Simulation summary

r2SCAN+rVV10 gives the reaction MoOCl4 → MoOCl3* + Cl* (with one of the surface's O pulled off it and onto the Mo) on amorphous Ta2O5 with 4.7 OH/nm² (1.27 nm² supercell) (remark: one patch of a glass that a learned potential made; the slab has a lower form) a q_Bader of the reacting Ta atom at the transition state of 3.00 e, a q_Bader of the reacting O atom at the transition state of -1.09 e, a q_Bader of the reacting Mo atom at the transition state of 2.55 e and a q_Bader of the reacting Cl atom at the transition state of -0.68 e.

HSE06 gives one F atom replacing one O atom in a-Ga2O3 (O site, first coordination shell in the undefected structure: 3 Ga at 1.81, 1.87, 1.92 Å) (remark: a learned potential made the glass; not checked against measurements; one site in one model; includes a lasting rearrangement of the glass) a (+1/-1) transition level below the conduction band of 0.10 eV.

HSE06 on HSE06+D3(BJ) geometries predicts that an O atom (bonded to 1 H at 0.97 Å and 1 Hf at 1.92 Å with an angle of 131°; 1.2 Å into the amorphous HfO2 from the interface) in a stack of non-crystalline HfO2 on top of a single WSe2 monolayer (remark: one small model of the interface) has a ground-state IAO charge of O of -0.76 e.

r2SCAN+rVV10 predicts that single Ta atom on freestanding 1T-TiS2 monolayer with two S vacancies at nearest sites on opposite faces (at the lowest-energy site) (remark: a lower state that displaces an atom of the sheet isn't counted) has a distance from the sheet's mid-plane of 0.13 Å, a Bader charge on the Ta atom of 1.81 e, a nearest-neighbour Ta–S distance of 2.42 Å and a nearest-neighbour Ta–Ti distance of 2.79 Å.

r2SCAN-D4//ωB97X-D3(BJ) gives gaseous SiMe(NMe2)3 (name: tris(dimethylamino)(methyl)silane) (remark: not checked against measurements) an IE_v of 7.14 eV and an IE_ad of 6.76 eV.

r2SCAN-D4/SMD//B3LYP-D4 predicts that the H3PO4-assisted Si(NHSiH3)2(NH2)-NHSiH3 + H2O reaction (aqueous Si–N cleavage, silicon nitride cluster model) (associative alternative to the lowest reaction path identified, at 1 M etchant with 3 more explicit waters) (remark: this method missed its lab check; ωB97M-V's Si-N barriers are far below those from measured etch rates) has a maximum Gibbs energy rise from the reactants or any minimum to a later transition state at 25 °C of 30.0 kJ mol⁻¹.

HSE06 gives a B–vacancy defect pair (BSi–VN) in β-Si3N4 (charge -1, spin 1/2, on the N site with 3 Si at a mean 1.73 Å, about Cs symmetry, nucleus: N with 3 Si at 1.73 to 1.74 Å, 4.49 Å from the atom with the most spin, mean of 2 alike) (remark: this charge is never the stable one) a ¹⁴N Fermi contact hyperfine constant of 3.01 MHz, a ¹⁴N anisotropic hyperfine constant b (A∥ = a + 2b) of 0.19 MHz, an e²Qq/h (¹⁴N) of -2.35 MHz, an asymmetry parameter of the electric-field-gradient (EFG) tensor of 0.08, a net unpaired spin inside the atomic Voronoi polyhedron of 0.005 electrons and a net s-electron spin within the atom's projector augmented-wave sphere of 0.001 electrons.

r2SCAN on HSE06 geometries gives a boron–nitrogen divacancy (VB–VN) in c-BN (charge +2, spin 1, about C3v symmetry, nucleus: B with 4 N at 1.52 to 1.58 Å, 1.52 Å from the atom with the most spin, mean of 6 alike) (remark: the sign means little, as η is near 1) a ¹¹B nuclear quadrupole coupling eQV_zz/h of -0.58 MHz.

CCSD(T)//ωB97X-D3(BJ) gives the gas-phase dissociative electron attachment e⁻ + V(O)Me3 → VMe3⁻ + O (remark: not checked against measurements; some of this molecule's thresholds have a large triples correction) a thermodynamic threshold energy at 0 K of 6.02 eV.

transition-state theory on optB88-vdW//r2SCAN+rVV10 predicts that the reaction O-H* + Ru(tmm)(CO)3 → O-Ru(CO)3(tmm·H)* (Ru(tmm)(CO)3 = tricarbonyl(trimethylenemethane)ruthenium) at a full inhibitor layer of aniline (bound by aniline + OH* → C6H6N* + H2O; 4.2 per nm²) on Cu2O(100) with bridging OH at an areal density of 5.6/nm², standing in for copper's native oxide (1.43 nm² supercell, gas pressure 10 Pa) (remark: not checked against measurements; from a constrained structure, not a true saddle; with estimated vibrations) has an Arrhenius activation energy of the surface reaction starting from the adsorbed state at 250 °C of 4.17 eV, a log10 of the first-order rate constant for reaction of the adsorbed species, in s⁻¹, at 250 °C of -27.3 and a log10 of the reaction probability at 250 °C of -39.7.

rev-vdW-DF2 gives atomic H adsorbed on Al/Ni-terminated NiAl(110) precovered with 1.8 Ni(Cp) per nm² (surface cell area 1.64 nm²) (remark: this method missed its lab check on clean surfaces; the clean surface's cell may differ in width) a ΔE_ads relative to the clean surface (positive = weaker adsorption) of -0.09 eV.

r2SCAN+rVV10 gives Mg-doped layered hexagonal ZnO (33.3% of cation sites, layers held flat) (zero stress, one Zn32Mg16O48 special quasirandom structure (SQS)) (remark: not checked against measurements) an a lattice parameter of 3.441 Å and a c-axis lattice constant of 4.330 Å.

rev-vdW-DF2 gives Hf(MeCp)2Me(OMe) adsorbed on bare W(110) (coverage 0.67 per nm², intact) (remark: partly dissociated, with a bond stretched by over 18%; at best metastable, as a reacted form is lower in r2SCAN+rVV10) a shortest bond from adsorbate Hf to surface W of 3.10 Å.

ωB97M(2) with measured sublimation enthalpies and rev-vdW-DF2's formation energy of the solid predicts that the reaction Ta(N(CH3)2)5(g) + 3/2 [AlCl3]2(g) + 2 H2(g) → Al3Ta(s) + 5 CH3NCH2(g) + 9 HCl(g) (remark: the same calculation in ωB97M-V missed its lab check) has a reaction enthalpy ΔH at T = 298 K of 16.77 eV.

LDA gives rutile TiO2 ((110) film clamped to the lattice of SnO2, space group Ima2, the ideal rutile cell's axes a ≤ b, single domain at 0 K and fixed strain) (remark: the same calculation in r2SCAN+rVV10 missed its lab check; the cell is polar, so this may be a frozen ferroelectric's response; undoped rutile TiO2 comes out much too soft) an effective dielectric constant perpendicular to the film plane over a ±1 MV/cm field range of 39.0, an induced OOP polarization at a bias field of 1 MV/cm of 3.37 μC/cm2 and an out-of-plane energy storage density at 1 MV/cm of 1.67 J/cm³.

r2SCAN+rVV10//rev-vdW-DF2 gives the reaction NH2* → NH* + H* on Mo(110) precovered with 7.1 NH per nm² (1.12 nm² cell) (remark: not checked against measurements; the layer rearranges into a higher form than its reference, and a lower one may exist; the layer has a lower arrangement that the search missed; the search may have missed a lower arrangement of the layer) a reaction energy relative to isolated adsorbed species, without coadsorbate interactions of -0.62 eV.

RPBE//rev-vdW-DF2 gives the reaction Ru(tmm)(CO)3* → Ru(CO)3* + tmm* on Ru(0001) precovered with 3.8 NH per nm² (1.59 nm² cell, tmm: trimethylenemethane) (remark: the barrier may be too high, as the path starts above the reactants' lowest state; DFT didn't follow the whole path) a transition-state level on the energy profile, with the gas-phase reactant as zero of 0.47 eV.

r2SCAN on HSE06 geometries gives interstitial B in monoclinic HfO2 [P21/c] (charge +2, spin 1/2, about C1 symmetry, nucleus: O with 1 B at 1.44 Å and 3 Hf at 2.20 to 2.31 Å, 1.44 Å from the atom with the most spin) (remark: this charge is never the stable one; the sign means little, as η is near 1) a ¹⁷O quadrupole coupling constant of -3.57 MHz.

transition-state theory on r2SCAN+rVV10 (no better than guessing on published processes) predicts that the initial uptake of HfCl4 after the inhibitor acetic acid (100 Pa; a layer with a one-molecule gap in each cell wherever it stays) on amorphous Si3N4 (4.3 NH2 and 4.3 NH per nm²) relative to amorphous SiO2 (4.1 OH per nm²) (precursor supplied at 10 Pa) (remark: this method missed its lab check on sticking probabilities; first steps on ideal surfaces, not a film's selectivity; one patch of a glass that a learned potential made; the slab has a lower form; this approach missed its lab check on selectivity; uptake on Si3N4 may be too high; uptake on SiO2 may be too low) has a decadic logarithm of the uptake rate ratio r(Si3N4)/r(SiO2) at 150 °C of 0.0 and a decadic logarithm of the uptake rate ratio r(Si3N4)/r(SiO2) at 250 °C of 0.2.

r2SCAN on r2SCAN+rVV10 geometries gives a C atom (in C6H15InN; bonded to 3 H and N; one of 2 alike) of reacted (3-dimethylaminopropyl)dimethylindium (split into C6H15InN (on O) and CH3 (on In)) on bare amorphous InGaZnO4 substrate (adsorption density 0.86 nm⁻²) (remark: one small patch, and a learned potential made the glass; other products may be lower) a ground-state Bader charge of C of 0.24 e, a Bader charge on core-ionised C, counting the hole's positive charge of -0.80 e and an increase in the adsorbate's Bader electron population with the core hole (an overestimate of the charge transfer) of 0.11.

r2SCAN predicts that Sr on La's site in hexagonal La2O3 [P-3m1] (in its lowest form at each charge) (remark: not checked against measurements) has a min eig(P_ij), elastic dipole tensor, q = -1, E_F − E_VBM = 0 (positive for expansion) of 0.0 eV, an intermediate principal value of the force dipole tensor (elastic dipole, positive for dilation of the crystal) in the -1 charge state, E_F at the valence band top of 3.1 eV and a highest elastic dipole principal value for the defect with charge -1, Fermi level at the top of the valence band (expansion positive) of 3.1 eV.

ωB97M-V//ωB97X-D3(BJ) gives the gas-phase dissociation Si(nPr)F3⁺ → SiF3 + nPr⁺ (rearranged) (remark: not checked against measurements) a dissociation energy at 0 K of 0.77 eV.

LAK on r2SCAN geometries predicts that an O atom (bonded to 3 In and 1 Zn; 3.47 Å from the defect) at interstitial H (charge -1; as a hydroxyl; nearest metals Zn at 2.5 Å, Ga at 2.6 Å, Zn at 2.6 Å, Zn at 2.6 Å and In at 2.7 Å) in amorphous In-Ga-Zn-O (In:Ga:Zn = 3:1:2) (remark: such values missed their lab check; a learned potential made the glass; it may ionize in a larger cell; metals trap two of the electrons, and in HSE06 such forms are almost never as stable as charge +1; includes a lasting rearrangement of the glass) has a ¹⁷O NMR quadrupolar coupling parameter C_Q of -2.99 MHz.

LDA gives wz-GaN with a cation-site Gd concentration of 16.7% ((0001) film, 0% epitaxial strain, one Ga40Gd8N48 SQS supercell) (remark: not checked against measurements) a squared thickness-mode coupling factor k_t² of 4.7 %.